Within SCAN+rVV10, niobium tantalum ruthenium carbide (NbTaRuC) (P-6m2, hexagonal) is found to have an E_f of -0.43 eV atom⁻¹.